Simulation summary

With PBEsol, we obtain for MoO3 [P4/nmm] a ΔH_f of -1.96 eV/atom. Experimentally, MoO3 (Pnma) has a formation enthalpy of -180 kcal/mol.

Calculations on Hf2TiSiO8 [I-4m2] with PBEsol yield a ΔH_f of -3.21 eV/atom.

With WC, we obtain for ordered Sc0.5In0.125Ga0.25Al0.125N [Cm, no. 8] a ΔH_f of -1.40 eV/atom.

With PBE+D3, we obtain for ordered In0.5Ga0.5AlO3 [R3, no. 146] (remark: doubtful: it includes the strain energy of another functional's geometry) a ΔH_f of -2.33 eV/atom.

Calculations on KNaZn2F6 [Fm-3m] with PBE yield a ΔH_f of -2.49 eV/atom.

With rev-vdW-DF2, we obtain for a sheet of GeBi2SeTe3 [R3m] (1 layer) a ΔH_f of 0.03 eV/atom.

Calculations on Ca2SnO4 [Pbam, no. 55] with PBEsol yield a ΔH_f of -2.64 eV/atom.

Calculations on Ta3Mo5 [Im-3m] with r2SCAN+rVV10 (remark: doubtful: it includes the strain energy of another functional's geometry) yield a ΔH_f of -0.14 eV/atom.

With LDA, we obtain for an isolated sheet of InAlTe3 [Cm, no. 8] (1 layer) (remark: doubtful: it includes the strain energy of another functional's geometry) a ΔH_f of -0.24 eV/atom.

Calculations on an isolated sheet of Ga6Se3Te2S with PBE+D4 (remark: doubtful: it includes the strain energy of another functional's geometry) yield a ΔH_f of -0.41 eV/atom.

With PET-MAD-S 1.6 (machine-learned potential), we obtain for LiAgF2 [Pmn21, no. 31] a ΔH_f of -2.13 eV/atom.

Calculations on ordered ZnSe0.5Te0.5 [P2, no. 3] with MACE-MPA-0 (machine-learned potential) yield a ΔH_f of -0.43 eV/atom.